First-principles data

formula & space group & method & result \\
\hline
BiCu$_{2}$LaO$_{2}$Te$_{2}$ & P4mm & DFT-r2SCAN & ab-plane hole mass 0.42 m₀; effective mass of holes in the c direction 7.2 m₀ \\
C$_{19}$H$_{15}$FO$_{2}$ & P-1 & r²SCAN+rVV10 & hole mass 19° off [1−10] 14 m₀; hole mass 7° off [110] 24 m₀ \\
C$_{12}$H$_{26}$Cl$_{2}$N$_{6}$O$_{12}$Pd & P-1 & r²SCAN+rVV10 & m$_{h}$* (4° from b) 20 m₀; hole mass 17° off the a-axis 29 m₀ \\
AsBi$_{3}$S$_{6}$ & P2$_{1}$/m & r²SCAN+rVV10 & hole eff. mass (b direction) 0.97 m₀; hole mass 7° off the a-axis 1.9 m₀; m* of holes at 7° from the normal to (001) 2.8 m₀ \\
CaSrTe$_{2}$ & P6$_{3}$/mmc & r²SCAN+rVV10 & ab-plane hole mass 2.4 m₀; effective mass of holes in the c direction 0.17 m₀ \\
Cl$_{2}$CoO$_{3}$Sb$_{2}$ & P-1 & r²SCAN+U+rVV10 & hole mass 23° off [10−1] 1.1 m₀; hole mass 10° off [1−11] 3.3 m₀; hole mass 24° off [011] 6.2 m₀ \\
B$_{6}$O$_{18}$ScSr$_{6}$Y & R-3 & DFT-r2SCAN & ab-plane hole mass 11 m₀; effective mass of holes in the c direction 6.3 m₀ \\
C$_{9}$H$_{7}$Cl$_{2}$NO & P-1 & r²SCAN+rVV10 & hole effective mass along [01−1] 3.0 m₀; hole mass 9° off [011] 4.8 m₀; hole effective mass at 9 degrees from the direction perpendicular to the bc plane 20 m₀ \\
SrAl$_{2}$S$_{4}$ (strontium thioaluminate) & Fddd & DFT-r2SCAN & effective mass of holes in the c direction 0.64 m₀; a-axis hole effective mass 2.2 m₀; hole eff. mass (b direction) 2.5 m₀ \\
Ag2CoPdF6 & P-1 & r²SCAN+U & hole mass 4° off the a-axis 3.2 m₀; m* of holes at 19° from the normal to (001) 9.3 m₀; m$_{h}$* (19° from b) 20 m₀ \\
RbHg2InF8 & P-1 & DFT-r2SCAN & hole mass 21° off [1−10] 1.1 m₀; hole mass 9° off [01−1] 4.3 m₀; hole mass 12° off [110] 7.5 m₀ \\
C$_{12}$H$_{8}$N$_{2}$O$_{6}$S & Pmn2$_{1}$ & r²SCAN+rVV10 & effective mass of holes in the c direction 9.2 m₀; hole eff. mass (b direction) 14 m₀ \\